Calculated properties

* YIn2O2 (R-3m): DFT-r2SCAN mass density 5.77 g/cm³, energy above the convex hull of competing phases 109 meV atom⁻¹, energy of cohesion 5.06 eV atom⁻¹, electronic DOS g(EF) 0.16 per eV per atom
* U3Hf5C8 (C2/m), (0 0 1) slab: DFT-r2SCAN specific surface energy 1.0 J m⁻²
* Rb2WO(O2)F4 (Cmc21): r2SCAN+rVV10 magnetization M 0.0 μB/atom
* CsSiBr3 (R3m): HSE06+D3 calculated band gap 1.5 eV
* Ba5Zn3 (I4/mcm): DFT-PBEsol mass density 4.83 g/cm³, energy above the convex hull of competing phases 55 meV atom⁻¹, electronic DOS g(EF) 1.57 per eV per atom
* ordered ZnSn0.5Si0.5N2 (Pc): DFT-HSE06 calculated band gap 2.9 eV
* Ho2Ni2Pb (Cmmm), (0 6 1) slab, no spin: DFT-r2SCAN specific surface energy 1.2 J m⁻²
* LaSbSiO6 (P312): DFT-r2SCAN mass density 5.61 g/cm³, energy above the convex hull of competing phases 35 meV atom⁻¹, energy of cohesion 5.82 eV atom⁻¹
* Ge4SiS6 (Cc): r2SCAN+D4 sliding energy barrier 6.72 meV/Å^2, sliding energy barrier (higher value if there are two interlayer gaps) 6.72 meV/Å^2
* ordered Na0.5Li2.5Ga4SbTe6 (P1): DFT-r2SCAN average volume per atom 30 Å³ per atom
* SrRh2Ge2 (I4/mmm), (1 0 3) slab: DFT-r2SCAN specific surface energy 1.1 J m⁻²
* GdIn7Se19S (P21), (1 0 0) slab: r2SCAN+rVV10 specific surface energy 0.3 J m⁻²
* Sr3GeSe4 (I-43m): r2SCAN+rVV10 E_form -1.8 eV atom⁻¹
* Cs4Ta7Se14 (Pm): DFT-r2SCAN average volume per atom 27 Å³ per atom
* Hf2Ge2PS (P4/nmm), (0 0 1) slab: the study of adsorption in HSE06+D4 (starting from r2SCAN's structures) adsorption energy of hydrogen from HSE06 with the D4 dispersion correction 0.83 eV, E_ads of CO (HSE06+D4) -0.65 eV, difference in adsorption energies (H minus CO) at the HSE06-D4 level 1.48 eV
* WSiO5 (C2/c): DFT-r2SCAN rigidity modulus 61 GPa, E 148 GPa
* ordered Ga0.5Al0.5GeTe0.25Se0.75 (P2/m): r2SCAN+rVV10 calculated band gap 0.9 eV
* CoS (F-43m): DFT-PBEsol E_form -0.4 eV atom⁻¹ [expt.: CoS (P63/mmc): formation enthalpy -80.8 kJ/mol (298 K)]
* scheelite-type neodymium tantalate: DFT-r2SCAN (remark: 4f moments left out) magnetization M 0.0 μB/atom
* ordered Cd0.5Zn0.5SnO3 (R3): DFT-r2SCAN mass density 7.16 g/cm³, energy above the convex hull of competing phases 40 meV atom⁻¹, energy of cohesion 4.28 eV atom⁻¹
* BaPtSi (P213): DFT-PBEsol E_form -1.0 eV atom⁻¹
* Zn2VN3 (Cmc21): the study of doping limits (r2SCAN, against HSE06's band edges) p-type pinning energy relative to the VBM 1.08 eV, EC − EF at the n-type doping limit -0.44 eV, lower of the n-type and p-type doping limits -0.44 eV
* MoTeSe (P-3m1), (0001) slab: r2SCAN+D4 ionization potential 5.7 eV
* LiLa2AsO6 (R-3), (0001) slab: DFT-r2SCAN specific surface energy 1.1 J m⁻²